Computed values

When PtNi2Cu3 (Amm2) is calculated with DFT (r2SCAN), the formation enthalpy is -0.02 eV atom⁻¹. When Rh₅HfY₄ (#123) is calculated with LAK (remark: doubtful: it includes the strain energy of another functional's geometry), the formation enthalpy is -0.88 eV atom⁻¹. When MoSnGe₂ (#26) is calculated with mBEEF (remark: doubtful: it includes the strain energy of another functional's geometry), the formation enthalpy is 0.31 eV atom⁻¹. When Ta3MgN (Cmcm) is calculated with hybrid DFT (HSE06) (remark: doubtful: it includes the strain energy of another functional's geometry), the formation enthalpy is -0.45 eV atom⁻¹. We ran MACE-MPA-0 (machine-learned potential) on Ti₅Sc₃N₈ (#166) and found that its formation enthalpy is -1.85 eV atom⁻¹. When CoRu₃NbTi₃ (#99) is calculated with DFT (LDA) (remark: doubtful), the formation enthalpy is -0.56 eV atom⁻¹. When TaV2S4Se2 (P3m1) is calculated with rev-vdW-DF2, the formation enthalpy is -0.91 eV atom⁻¹. When C₇H₄I₂Se (#11) is calculated with HSE06+D3(BJ), the formation enthalpy is 0.21 eV atom⁻¹. We ran DFT-PBEsol on Ga₅In₃As₇Sb (#6) and found that its formation enthalpy is -0.20 eV atom⁻¹. We ran DFT-PBEsol on PdPt₂Fe₈Mn (#38) (remark: not the ground state) and found that its formation enthalpy is 0.03 eV atom⁻¹. We ran TM on In₄BAs₄Sb (#160) (remark: doubtful: it includes the strain energy of another functional's geometry) and found that its formation enthalpy is 0.16 eV atom⁻¹. When Y2Ni4AlSi3 (P-4m2) is calculated with DFT-PBEsol, the formation enthalpy is -0.88 eV atom⁻¹.